Zr3SeS5 (space group R3) by optB88-vdW => frequency of the lowest Γ-point optical mode (negative values denote imaginary frequencies) 63.48 1/cm
Ga2PbTe4 (space group C2/m) by DFT (r2SCAN) => density of electronic states g(E) within roughly 0.2 eV on either side of the Fermi level 0.112 states/eV per atom, G_Hill 11.85 GPa, VRH Young's modulus 29.76 GPa, νH 0.256, longitudinal wave speed cL in a polycrystal 2.493 km s⁻¹, transverse elastic wave velocity in the polycrystal 1.429 km s⁻¹
Ba3Br2Cl4 (space group Amm2) by DFT (r2SCAN) => highest Gamma-point phonon wavenumber of the calculated cell 200.8 1/cm, BaBr2–BaCl2 mixing energy (P-62m endmembers as reference) 35.89 meV/atom
KBaTi2O6 (space group Fm-3m) by PBEsol+SOC => density of electronic states g(E) within roughly 0.2 eV on either side of the Fermi level 0.547 states/eV per atom, maximum local spin moment 0.019 μB
ordered Ge0.625Si0.375 (space group R3m) by TPSS (remark: doubtful: it includes the strain energy of another functional's geometry) => enthalpy of formation 0.0 eV per atom
YLuAl6 (space group P-6m2) by MGGAC (remark: doubtful) => density of electronic states g(E) within roughly 0.2 eV on either side of the Fermi level 0.310 states/eV per atom
NbTiSi (space group I4/mmm) by DFT (PBEsol) => incompressibility 176 GPa
Y2PdN2 (space group I4/mmm) by DFT (r2SCAN) => theoretical band-gap energy 0.0 eV
HfNb5 (space group Cmmm), at the lattice parameters of TaNb5 by DFT (r2SCAN) => density of electronic states g(E) within roughly 0.2 eV on either side of the Fermi level 1.444 states/eV per atom
Rh3PtAl4 (space group Pmmm), pressurized to 1.5 GPa by BEEF-vdW => density of electronic states g(E) within roughly 0.2 eV on either side of the Fermi level 0.287 states/eV per atom
Mg2HgSSe2 (space group P3m1) by hybrid DFT (HSE06) => theoretical Eg (direct) 1.565 eV, orientationally averaged effective hole mass (harmonic average) 0.340 m₀
PtCu2Ga (space group P4/mmm) by hybrid DFT (HSE06) (remark: doubtful: differences from other cells or methods may come from unequal k-meshes, smearings or other settings) => frequency of the lowest Γ-point optical mode (negative values denote imaginary frequencies) 114.7 1/cm
BaNiO2 (space group Cmcm), shear strain of +3.6% between the [001] and [010] directions by DFT (PBEsol) (remark: without LO-TO splitting) => ω_max(Γ) 597 1/cm
In5NAs4 (space group Imm2) by AM05 => density of electronic states g(E) within roughly 0.4 eV on either side of the Fermi level 0.062 states/eV per atom
Ca3MgCu2 (space group P4/mmm) by DFT (PBEsol) (remark: without LO-TO splitting) => ω_max(Γ) 209 1/cm
W2CSi (space group Pmc2_1) by hybrid DFT (HSE06) => density of electronic states g(E) within roughly 0.2 eV on either side of the Fermi level 0.271 states/eV per atom
LiAg3O2 (space group Pn-3m) by DFT (r2SCAN) => density of electronic states g(E) within roughly 0.4 eV on either side of the Fermi level 0.473 states/eV per atom
MnFeZn4 (space group P4/mmm), +0.8% [100] uniaxial strain by DFT (PBEsol) => theoretical band-gap energy 0.0 eV
Ba2SiSe5 (space group Cm) by MS-B86bl => electron effective mass 1.47 m₀
GaAl2AsSb2 (space group P3m1) by AM05 => theoretical band-gap energy 0.0 eV
LaAu2Ge2 (space group I4/mmm) by WC => enthalpy of formation -0.7 eV per atom
Ta3W2Ti (space group Cmm2) by DFT (PBEsol) => frequency of the lowest Γ-point optical mode (negative values denote imaginary frequencies) 34.87 1/cm
Bi2ScAlO6 (space group R3), (0001) biaxial strain, ε = -0.75% by r2SCAN+D3(BJ) => strain energy per atom 1.543 meV/atom, mean biaxial stress (tension positive) -2.687 GPa
Zr4V3CrGe4 (space group C2/m) by DFT (r2SCAN) => mean separation ⟨d⟩ between vanadium and its 8 closest neighbors 2.622 angstrom, mean separation ⟨d⟩ between chromium and its 8 closest neighbors 2.615 angstrom